Calculated properties

Within r2SCAN-L, cubic Mn3V3Si2 (space group Pn-3m, no. 224) (remark: doubtful) is found to have a DOS within ~0.4 eV of EF of 0.999 states/eV per atom, an electron spin polarization in an energy window around EF of 4.19 % and a highest spin magnetic moment among all atomic sites of 2.247 Bohr magnetons.
Within MS1, tetragonal VMoPt12Pd2 (space group I4/mmm, no. 139) is found to have a DOS within ~0.4 eV of EF of 0.998 states/eV per atom.
A neutral Se monovacancy (V(Se)) (site 3 of 4) in orthorhombic NbWMo2Se8 (space group Imm2, no. 44) (24-atom cell) was studied in optB88-vdW, where its DOS within ~0.4 eV of EF equals 0.389 states/eV per atom.
Within r2SCAN+rVV10, substitutional Pb on the Sb site (Pb(Sb)) (site 2 of 2) in trigonal AuSb4Te7 (space group P-3m1, no. 164) (1 in 12) is found to have a DOS within ~0.4 eV of EF of 0.383 states/eV per atom.
Within DFT-PBEsol, trigonal Sc10Sn3Sb3 (space group P31m, no. 157) is found to have a DOS within ~0.4 eV of EF of 0.823 states/eV per atom.
Substitutional Co on the Al site (Co(Al)) in orthorhombic Gd3AlO (space group C222, no. 21) (1 in 6) was studied in DFT-PBEsol, where its DOS within ~0.4 eV of EF equals 0.956 states/eV per atom, its electron spin polarization in an energy window around EF equals -1.79 %, its net μ_spin per cell equals 0.940 Bohr magnetons and its highest spin magnetic moment among all atomic sites equals 6.926 Bohr magnetons.
tetragonal Mg4AlSn (space group P4/mmm, no. 123) was studied in DFT (LDA), where its DOS within ~0.4 eV of EF equals 0.356 states/eV per atom.
Substitutional S on the Te site (S(Te)) (site 2 of 2) in rhombohedral Pt3Se4Te2 (space group R3, no. 146) (1 in 8) was studied in DFT (LDA), where its DOS within ~0.4 eV of EF equals 0.326 states/eV per atom.
Within MS-B86bl, a neutral Nb-on-Ti antisite (Nb(Ti)) in cubic TiNbMo2 (space group F-43m, no. 216) (32-atom cell) is found to have a DOS within ~0.4 eV of EF of 1.037 states/eV per atom.
Within r2SCAN+D3(BJ)-ATM, substitutional O on the F site (O(F)) (site 4 of 6) in triclinic Ta2AgF12 (space group P-1, no. 2) (1 in 24) is found to have a DOS within ~0.4 eV of EF of 0.117 states/eV per atom.
A neutral N-on-C antisite (N(C)) (next to 4 Hf and 2 Zr) in tetragonal HfZrCN (space group P4mm, no. 99) (48-atom cell) was studied in DFT-HSE06, where its DOS within ~0.4 eV of EF equals 0.199 states/eV per atom.
A neutral Ge-on-C antisite (Ge(C)) in monoclinic Ge5Si2C (space group Pm, no. 6) (32-atom cell) was studied in GFN1-xTB (tight binding), where its DOS within ~0.4 eV of EF equals 0.142 states/eV per atom.
Within DFT-HSE06, a neutral Nb monovacancy (V(Nb)) (site 5 of 5) in orthorhombic Nb12Al3Sn (space group Pmmm, no. 47) (32-atom cell) is found to have a DOS within ~0.4 eV of EF of 0.823 states/eV per atom.
Substitutional Ta on the Nb site (Ta(Nb)) in hexagonal NbAu2 (space group P6/mmm, no. 191) (1 in 9) was studied in DFT (LDA), where its DOS within ~0.4 eV of EF equals 0.378 states/eV per atom.
Pd substituting for Si in B20 NiSi (space group P213) (1 in 16) was studied in DFT-r2SCAN, where its DOS within ~0.4 eV of EF equals 0.297 states/eV per atom.
Substitutional In on the Ta site (In(Ta)) (3-fold site) in Ta3AlC2 MAX phase (1 in 24) was studied in DFT-HSE06, where its DOS within ~0.4 eV of EF equals 0.194 states/eV per atom.